- the reaction CH3CH(CH3)O* → CH3C(CH3)O* + H* on Cu(111): optB88-vdW//rev-vdW-DF2 (remark: the same calculation in rev-vdW-DF2 missed its lab check) forward barrier E<sub>a</sub>,fwd, referenced to the adsorbed reactant 1.18 eV
- bare Ru(0001), Cl atom (bonded to 3 Ru of the surface; one of 2 alike) of the adsorbed product of the step SiH2Cl* → SiH2* + Cl* (earlier: SiH2Cl2 dissociates at its bond to Cl), coverage 0.99 per nm²: RPBE ΔSCF on r²SCAN+rVV10 geometries (remark: not checked against measurements; two H had left the Si atom beforehand, which the equation doesn't show; the product may have lower forms) BE(Cl 2p3/2) + Φ(adsorbate-free surface) − BE(Cl 2p3/2, Cl bonded to Si in SiH<sub>2</sub>Cl<sub>2</sub> gas) -2.71 eV
- gaseous SnBrI⁻, doublet, anion of: bromoiodotin: ωB97X-D3(BJ) q<sub>Hirshfeld</sub>(Sn) -0.17 e, q<sub>Hirshfeld</sub>(Br) -0.41 e, q<sub>Hirshfeld</sub>(I) -0.41 e, spin population (Hirshfeld) of the tin atom 0.86, spin population (Hirshfeld) of the bromine atom 0.06, spin population (Hirshfeld) of the iodine atom 0.07
- orthorhombic Pca2₁ HfO<sub>2</sub>, (001) orientation, +1% biaxial strain, uniform P reversal, polar ↔ spacer layer exchange: DFT (LDA) (remark: the same calculation in r2SCAN+rVV10 missed its lab check; real films switch at far lower fields) intrinsic coercive field from max. dE/dP along the path, forward switching 18.5 MV/cm, backward-switching intrinsic E<sub>c</sub>, from the steepest gradient of the energy–polarization path 18.2 MV/cm
- CoAl (space group Pm-3m), free-standing 1.27 nm thick (100) film, 9 atomic layers, both faces Al-terminated: r²SCAN on rescaled PBEsol geometries largest local magnetic moment on any atom 0.74 μ_B, minimum local magnetic moment (negative if antiparallel to the largest) -0.01 μ_B, sum of local magnetic moments per 9-atom cell 1.91 μ_B
- amorphous Al<sub>2</sub>O<sub>3</sub> with 7.2 OH/nm², reaction O-H* + AlMe3 → O-AlMe2* + CH4 (AlMe3 = trimethylaluminium) at a full inhibitor layer of acetic acid (bound by AcOH + OH* → C2H3O2* + H2O; 5.4 per nm²), less one molecule per cell,, 10 Pa gas pressure, 1.11 nm² cell: transition-state theory on ωB97M-V//r²SCAN+rVV10 (remark: not checked against measurements; one patch of a glass that a learned potential made; the reference layer relaxed to a lower form; the slab has a lower form; with estimated vibrations) E<sub>a</sub> for desorption of the gaseous product (Arrhenius, 250 °C) 0.03 eV, log10[k<sub>des</sub>(product) (s⁻¹)] at 250 °C 12.8
- Si(110) with adsorbed H covering the rest of the surface, band of the bend of SiH bonded to three Si (4 modes per cell) at the reacting site before the step SiH3* → SiH* + H2(g) (at two bonded surface atoms (Ge-SiH3 and Ge-H)), cell area 1.3 nm²: DFT-PBEsol (remark: not checked against measurements; rough, from few k-points) I<sub>IR</sub> per cell (in-plane, x + y) 1000 km/mol
- SiMe3Cl adsorbed on bare α-quartz SiO2(0001), closed by siloxane bridges, associative (non-dissociative) adsorption at 0.70 nm⁻²: HSE06-D3//r²SCAN+rVV10 (remark: not checked against measurements) ΔE<sub>ads</sub> (negative means binding) -0.45 eV